formula	symmetry	system	theory	remark	off-site displacement of O relative to the nearest Ni site of the defect-free lattice [angstrom]
Ni2Al3	P-3m1	O at a vacancy of Ni near Ni on Al's site, replacing one 1a Al atom	r²SCAN	it's magnetic in only some functionals	1.14